Simulation summary

Formula; Space group; System; Functional; Remark; Result
cubic strontium titanate; Pm-3m; Li interstitial defect (Li_i), atoms exchanged with reservoirs of the pure elements; rev-vdW-DF2 with HSE06 band edges; "a lower state may be missing; not checked against measurements"; "E_form (EF at midgap) -0.58 eV; defect charge state q (EF at midgap) 1 e"
cristobalite-like GeSe2; I-42d; Be on Ge's site, with the pure elements as reservoirs; r2SCAN+rVV10 with HSE06 band edges; not checked against measurements; "E_form (EF at midgap) 0.09 eV; defect charge state q (EF at midgap) -2 e"
magnesium cadmium telluride (Mg3CdTe4); P-43m; Cl interstitial defect (Cl_i), ordered alloy, chemical potentials referenced to the elemental phases; r2SCAN+rVV10 with HSE06 band edges; "a lower state may be missing; not checked against measurements"; "E_form (EF at midgap) -0.88 eV; defect charge state q (EF at midgap) -1 e"
2H-MoTe2; P63/mmc; Co on Mo's site, with the pure elements as reservoirs; rev-vdW-DF2 with HSE06 band edges; not checked against measurements; "E_form (EF at midgap) 1.86 eV; defect charge state q (EF at midgap) 0.00 e"
Al2SbAs; P-4m2; Al-site Mn (MnAl), ordered alloy, chemical potentials referenced to the elemental phases; DFT-HSE06; "a hybrid suits this metal reservoir poorly; not checked against measurements"; "E_form (EF at midgap) 0.20 eV; defect charge state q (EF at midgap) -1 e; formation energy (charge 0, Fermi level at VBM) 0.48 eV; formation energy (charge -1, Fermi level at VBM) 0.87 eV"
CaF2; Fm-3m; Bi on Ca's site, with the pure elements as reservoirs; DFT-HSE06; not checked against measurements; "E_form (EF at midgap) 5.69 eV; defect charge state q (EF at midgap) 1 e; formation energy (charge +3, Fermi level at VBM) -0.96 eV; formation energy (charge +2, Fermi level at VBM) -0.22 eV; formation energy (charge +1, Fermi level at VBM) 0.96 eV; formation energy (charge -1, Fermi level at VBM) 15.20 eV"
magnesium zinc selenide (MgZnSe2); P-4m2; F interstitial defect (F_i), ordered alloy, chemical potentials referenced to the elemental phases; rev-vdW-DF2 with HSE06 band edges; "a lower state may be missing; not checked against measurements"; "E_form (EF at midgap) -2.98 eV; defect charge state q (EF at midgap) -1 e"
Ge4Se3S; P-1; Ge-site Cr (CrGe), chemically ordered alloy, 2i position bonded to 1 sulfur and 2 selenium atoms at 2.53 Å on average, referenced to the pure elemental phases; DFT-HSE06; "a hybrid suits this metal reservoir poorly; not checked against measurements"; "E_form (EF at midgap) -0.80 eV; defect charge state q (EF at midgap) 0.00 e; formation energy (charge 0, Fermi level at VBM) -0.80 eV; formation energy (charge -1, Fermi level at VBM) 0.54 eV"
HZO (HfZrO4); P2_1; Zr-site Ag (AgZr), ordered alloy, chemical potentials referenced to the elemental phases; DFT-HSE06; "a hybrid suits this metal reservoir poorly; not checked against measurements"; "E_form (EF at midgap) 10.72 eV; defect charge state q (EF at midgap) -3 e; formation energy (charge +1, Fermi level at VBM) 12.19 eV; formation energy (charge -1, Fermi level at VBM) 14.76 eV; formation energy (charge -2, Fermi level at VBM) 16.52 eV; formation energy (charge -3, Fermi level at VBM) 19.33 eV"
indium aluminum phosphide (InAl3P4); P-43m; Al-site W (WAl), ordered alloy, chemical potentials referenced to the elemental phases; rev-vdW-DF2 with HSE06 band edges; not checked against measurements; "E_form (EF at midgap) 3.65 eV; defect charge state q (EF at midgap) 1 e"
silicon carbodiimide nitride (Si2CN4); Aea2; Co interstitial defect (Co_i), atoms exchanged with reservoirs of the pure elements; r2SCAN with HSE06 band edges; "a lower state may be missing; not checked against measurements"; "E_form (EF at midgap) 2.44 eV; defect charge state q (EF at midgap) 1 e"
orthorhombic antimony selenide; -; Sb-site vanadium, 4c Wyckoff site, 5 Se neighbors at an average of 2.84 Å, chemical potentials referenced to the elemental phases (Δμi = 0); DFT-HSE06; "a hybrid suits this metal reservoir poorly; not checked against measurements"; "E_form (EF at midgap) -1.77 eV; defect charge state q (EF at midgap) -1 e; formation energy (charge +1, Fermi level at VBM) -2.01 eV; formation energy (charge 0, Fermi level at VBM) -1.73 eV; formation energy (charge -1, Fermi level at VBM) -1.05 eV; formation energy (charge -2, Fermi level at VBM) 0.35 eV"
rocksalt lead selenide; Fm-3m; Pb-site Cd (CdPb), atoms exchanged with reservoirs of the pure elements; r2SCAN+rVV10 with HSE06 band edges; not checked against measurements; "E_form (EF at midgap) 0.18 eV; defect charge state q (EF at midgap) 0.00 e"
PZT 50/50 (Pb2ZrTiO6); R3m; Au interstitial defect (Au_i), under the most favourable growth conditions for the dopant, Δμ_Au = 0 eV relative to the elemental phase; r2SCAN with HSE06 band edges; "a lower state may be missing; not checked against measurements"; E_form (EF at midgap) 3.82 eV
Al8SbAs7; F-43m; Na interstitial defect (Na_i), ordered alloy, chemical potentials referenced to the elemental phases; rev-vdW-DF2 with HSE06 band edges; "a lower state may be missing; not checked against measurements"; "E_form (EF at midgap) 0.69 eV; defect charge state q (EF at midgap) 1 e"
gallium antimonide (GaSb); -; Ga-site Cd (CdGa), atoms exchanged with reservoirs of the pure elements; rev-vdW-DF2 with HSE06 band edges; "an unsure finite-size correction; not checked against measurements"; "E_form (EF at midgap) 0.56 eV; defect charge state q (EF at midgap) -1 e"
dysprosium oxide (Dy2O3); Ia-3; Dy-site Sr (SrDy), 8a site, 6-fold coordinated by O, average neighbour distance 2.28 Å, with elemental reservoirs; DFT-HSE06; "the guest's 4f shell is frozen; not checked against measurements"; "E_form (EF at midgap) 3.08 eV; defect charge state q (EF at midgap) -1 e; formation energy (charge +1, Fermi level at VBM) 4.26 eV; formation energy (charge -1, Fermi level at VBM) 5.81 eV"
ferroelectric LiNbO3; R3c; K on Nb's site, with the pure elements as reservoirs; r2SCAN with HSE06 band edges; "not converged with the cell's size; not checked against measurements"; "E_form (EF at midgap) 10.16 eV; defect charge state q (EF at midgap) -4 e"
Ga3AlP4; P-43m; Ni on Al's site, an ordered alloy, with the pure elements as reservoirs; DFT-HSE06; "a hybrid suits this metal reservoir poorly; not checked against measurements"; "E_form (EF at midgap) 1.55 eV; defect charge state q (EF at midgap) -1 e; formation energy (charge 0, Fermi level at VBM) 2.14 eV; formation energy (charge -1, Fermi level at VBM) 2.69 eV; formation energy (charge -2, Fermi level at VBM) 4.37 eV"
ferroelectric lithium tantalate; R3c; C interstitial defect (C_i), atoms exchanged with reservoirs of the pure elements; r2SCAN with HSE06 band edges; "a lower state may be missing; not checked against measurements"; E_form (EF at midgap) 0.82 eV
zincblende cadmium sulfide; -; S-site Bi (BiS), atoms exchanged with reservoirs of the pure elements; rev-vdW-DF2 with HSE06 band edges; not checked against measurements; "E_form (EF at midgap) 3.11 eV; defect charge state q (EF at midgap) 0.00 e"
indium aluminum arsenide (InAl3As4); P-43m; Al-site Sc (ScAl), ordered alloy, chemical potentials referenced to the elemental phases; r2SCAN with HSE06 band edges; not checked against measurements; "E_form (EF at midgap) -0.61 eV; defect charge state q (EF at midgap) 0.00 e"
tetragonal lead titanate; P4mm; Ti-site Ce (CeTi), atoms exchanged with reservoirs of the pure elements; rev-vdW-DF2 with HSE06 band edges; not checked against measurements; "E_form (EF at midgap) 0.57 eV; defect charge state q (EF at midgap) 0.00 e"
magnesium zinc selenide (MgZn7Se8); F-43m; Zn-site Co (CoZn), chemically ordered alloy, 4b position with a first shell of 4 Se at a mean radius of 2.47 Å, each μ fixed at its elemental-phase value; DFT-HSE06; "a hybrid suits this metal reservoir poorly; not checked against measurements"; "E_form (EF at midgap) 0.20 eV; defect charge state q (EF at midgap) 0.00 e; formation energy (charge 0, Fermi level at VBM) 0.20 eV"
sphalerite (zinc sulfide); -; Zn-site Na (NaZn), atoms exchanged with reservoirs of the pure elements; r2SCAN with HSE06 band edges; not checked against measurements; "E_form (EF at midgap) 0.43 eV; defect charge state q (EF at midgap) -1 e"
Ge4SeS3; P-1; interstitial Li, an ordered alloy, with the pure elements as reservoirs; DFT-HSE06; "a lower state may be missing; not checked against measurements"; "E_form (EF at midgap) -0.78 eV; defect charge state q (EF at midgap) 1 e; formation energy (charge +1, Fermi level at VBM) -1.60 eV"
rhombohedral lanthanum aluminate; -; C interstitial defect (C_i), atoms exchanged with reservoirs of the pure elements; rev-vdW-DF2 with HSE06 band edges; "a lower state may be missing; not checked against measurements"; "E_form (EF at midgap) 6.85 eV; defect charge state q (EF at midgap) 2 e"
monoclinic As2Se3; P21/c; interstitial Pt, with the pure elements as reservoirs; r2SCAN+rVV10 with HSE06 band edges; "a lower state may be missing; not checked against measurements"; "E_form (EF at midgap) 0.50 eV; defect charge state q (EF at midgap) 0.00 e"
ordered inverse spinel zinc orthostannate; P4_122; Zn-site W (WZn), 4a site, 6-fold coordinated by O, average neighbour distance 2.13 Å, with elemental reservoirs; rev-vdW-DF2 with HSE06 band edges; "a lower state may be missing; an unsure finite-size correction; not checked against measurements"; "E_form (EF at midgap) -1.54 eV; defect charge state q (EF at midgap) 3 e"
gallium aluminum phosphide (GaAl3P4); P-43m; Al-site Ir (IrAl), ordered alloy, chemical potentials referenced to the elemental phases; rev-vdW-DF2 with HSE06 band edges; not checked against measurements; "E_form (EF at midgap) 2.61 eV; defect charge state q (EF at midgap) 0.00 e"
cubic La2O3; Ia-3; Pb on La's site, on the 8a site with 6 O neighbours at a mean 2.45 Å, with the pure elements as reservoirs; r2SCAN with HSE06 band edges; not checked against measurements; "E_form (EF at midgap) 6.54 eV; defect charge state q (EF at midgap) -1 e"
magnesium zinc selenide (MgZn3Se4); P-43m; Zn-site In (InZn), ordered alloy, chemical potentials referenced to the elemental phases; rev-vdW-DF2 with HSE06 band edges; not checked against measurements; "E_form (EF at midgap) 0.46 eV; defect charge state q (EF at midgap) 1 e"